Calculated properties

[rev-vdW-DF2] TiMoSe2Te2 [P-6m2, no. 187], neutral Te-site vacancy, relative to the pure elements, supercell of 24 atoms: formation energy = 1.4 eV
[MACE-MPA-0 (machine-learned potential)] Si2GeSn [P3m1], neutral Si-on-Sn antisite, 36-atom cell, from the pure elements: formation energy = -0.3 eV
[DFT (PBE)] ScAl3C3 [P63/mmc], neutral H interstitial, 56-atom cell, from the pure elements: formation energy = 0.6 eV
[DFT (PBEsol)] GaTa4Se8 [F-43m], neutral Ga-on-Se antisite (3-fold site), 26-atom cell, from the pure elements: formation energy = 2.9 eV
[SevenNet-l3i5 (machine-learned potential)] NaLiAl2Se4 [C2221], neutral Al vacancy (site 1 of 2), 32-atom cell, from the pure elements: formation energy = 3.7 eV
[PBE+D4] zinc-blende CdTe [F-43m, no. 216], neutral Te-site vacancy, 32-atom host supercell, Te-rich regime (remark: doubtful: it includes the strain energy of another functional's geometry): formation energy = 2.5 eV
[DFT (PBEsol)] Ta4ZnSiC2 [P-6m2, no. 187], neutral N at an interstitial site, relative to the pure elements, supercell of 32 atoms: formation energy = -1.0 eV
[DFT (PBEsol)] ordered Mg0.5Zn0.5O [P-4m2, no. 115], neutral Zn-site vacancy, relative to the pure elements, supercell of 32 atoms: formation energy = 6.1 eV
[MACE-MPA-0+D3(BJ) (machine-learned potential)] MgZn2O3 (magnesium zinc oxide) [Cm, no. 8], neutral Mg-site vacancy (site 1 of 2), relative to the pure elements, supercell of 36 atoms: formation energy = 6.9 eV
[r2SCAN+D3(BJ)] ordered MoS0.75Se0.75Te0.5 [Pm, no. 6], neutral Se-site vacancy (site 2 of 3), relative to the pure elements, supercell of 24 atoms: formation energy = 3.2 eV
[PBE+D3(BJ)] ordered AlP0.5As0.5 [P-4m2, no. 115], neutral P-on-Al antisite defect, relative to the pure elements, supercell of 32 atoms (remark: doubtful: it includes the strain energy of another functional's geometry): formation energy = 2.7 eV
[DFT (PBEsol)] intermetallic TiW [P21/m, no. 11], neutral N at an interstitial site, 32-atom host supercell, Ti-rich regime: formation energy = -2.8 eV